Calculated properties

V_O defect in amorphous InGaZnO<sub>4</sub> with a low density of 5.53 g/cm³, model 5 (168 atoms/cell) by DD-PBE0 + transition-state theory with r2SCAN prefactors (remark: a learned potential made the glass; not checked against measurements; corrected for the glass's own relaxation) → activation energy of the defect's diffusivity (charge +2, 100 to 400 °C) 1.50 eV, log10 of the diffusivity's Arrhenius prefactor in cm²/s (charge +2, 100 to 400 °C) -1.4